Computed values

compound	space group	theory	result
orthorhombic Mg<sub>2</sub>RuCd	Imm2, No. 44	DFT (PBEsol)	volume 17 Å³ per atom
tetragonal MoIr<sub>2</sub>Ga	P4/mmm, No. 123	r2SCAN meta-GGA	resistivity times mean free path, ρλ (in the basal plane) 12.09 10⁻¹⁶ Ω m²; resistivity times mean free path, ρλ (along c) 12.62 10⁻¹⁶ Ω m²